First-principles data

r2SCAN predicts that CsK2Nb3O9 (P3m1) has a CBM effective mass of 1.24 m0.

rVV10 gives CdS3Si (R-3) a CBM effective mass of 0.11 m0.

r2SCAN predicts that Ca3PF3 (P21/m) has a CBM effective mass of 0.61 m0.

AM05 gives Na2LiBrI2 (Cmcm) a CBM effective mass of 0.30 m0.

WC gives CsRb3S2 (P-4m2) a CBM effective mass of 0.34 m0.

r2SCAN+D3(BJ) gives CaHg2Zn2Te5 (R3m) a CBM effective mass of 0.08 m0.

PBEsol predicts that AuO2Sc (P63/mmc) (remark: doubtful) has a CBM effective mass of 0.62 m0.

HISS gives IrNaS2 (P-3m1) a CBM effective mass of 0.41 m0.

LDA gives BaO8SrW2 (I-4) a CBM effective mass of 1.88 m0.

AK13 gives Ag2CaSe2 (P-3m1) a CBM effective mass of 0.25 m0.

PBEsol predicts that AlCdLuSe3Te (P1) has a CBM effective mass of 0.21 m0.

OFR2 predicts that Al2GaIn2N5 (I-4m2) has a CBM effective mass of 0.14 m0.

TM predicts that FH2Na2Rb (I4/mmm) has a CBM effective mass of 1.11 m0.

r2SCAN gives Lu2NbO8Ta (I-4) a CBM effective mass of 2.91 m0.

r2SCAN gives Br6K2RbSc (R3) (remark: doubtful) a CBM effective mass of 5.57 m0.

HSE03 gives AuBaCuF6 (C2) a CBM effective mass of 4.41 m0.

PBEsol predicts that AuPSr2 (Fm-3m) has a CBM effective mass of 0.13 m0.

HSEsol+SOC gives CaN6 (P21/m) a CBM effective mass of 1.11 m0.

r2SCAN+D3(BJ)-ATM predicts that BCl2KS3Zn2 (R32) has a CBM effective mass of 1.60 m0.

r2SCAN gives AgAlAuGaSe4 (I-4) a CBM effective mass of 0.09 m0.

PBEsol predicts that C2O6RbSc (R-3) has a CBM effective mass of 1.16 m0.

r2SCAN gives NaAuP2 (Cm) (remark: doubtful: it relaxed to a cell whose proportions differ from the given one's by over 8%) a CBM effective mass of 0.26 m0.

PBEsol gives AlN4PZn2 (I-4) a CBM effective mass of 0.35 m0.

PBEsol gives ScAl3O6 (P-6m2) a CBM effective mass of 0.68 m0.

MVS predicts that Al2AsInP2 (I-4m2) (remark: doubtful) has a CBM effective mass of 0.33 m0.

mTASK gives AuSe2Y (C2/m) a CBM effective mass of 0.34 m0.

r2SCAN+rVV10 predicts that TiMn2O6 (P-31m) (remark: not the ground state) has a CBM effective mass of 0.88 m0.

TASK gives Ag3NbO4 (Imm2) a CBM effective mass of 0.63 m0.

HSE06 gives Cu2S3Si (Imm2) a CBM effective mass of 0.41 m0.

r2SCAN predicts that Mg3Se5Zn2 (I-4m2) has a CBM effective mass of 0.18 m0.

PBEsol gives Cl4Fr2Pb (I4/mmm) a CBM effective mass of 0.31 m0.

PBEsol+D3 predicts that AuK4RbSb2 (R-3m) has a CBM effective mass of 0.20 m0.